Simulation summary

At the DFT-PBE level, a neutral vanadium antisite on the Sb site in SbVC2 in R3m (28-site supercell) shows a total magnetization of the cell of 1.941 μ_B and a maximum atom-resolved spin moment of 0.534 μ_B.

According to PBE+D3(BJ), In substituting for Sn (site 1 of 2) in MgZnSn4O10 in Amm2 (1 in 12) (remark: doubtful) has a total magnetization of the cell of 0.997 μ_B.

According to DFT-r2SCAN, a neutral Al vacancy in AlF3 in Pm-3m (32-atom cell) has a total magnetization of the cell of 3 μ_B and a maximum atom-resolved spin moment of 0.411 μ_B.

At the DFT-r2SCAN level, a Ca_{Li}[0] center in LiCaN (lithium calcium nitride) in Pnma (24-site supercell) shows a total magnetization of the cell of 0.925 μ_B and a maximum atom-resolved spin moment of 0.053 μ_B.

At the revPBE level, a Co_{Ru} center (site 3 of 5) in Mo-Ru compound MoRu4 in P-6m2 (12.5% Co substitution) (remark: doubtful) shows a total magnetization of the cell of 1.249 μ_B.

According to DFT-HSE06, a Sb_{W} center (site 1 of 4) in ordered WS1.5Se0.5 in Pmm2 (12.5% Sb substitution) (remark: doubtful) has a total magnetization of the cell of 0.500 μ_B and a maximum atom-resolved spin moment of 0.121 μ_B.

According to DFT-PBEsol, a V_{Ge}[0] center (site 1 of 4) in Ge2SiN4 in Pm (42-site supercell) has a total magnetization of the cell of 3.995 μ_B and a maximum atom-resolved spin moment of 0.647 μ_B.

According to DFT (LDA), a Sb_{In}[0] center in ordered In0.5Ga0.5Sb in P3m1 (36-site supercell) has a total magnetization of the cell of 0.000 μ_B and a maximum atom-resolved spin moment of 0.000 μ_B.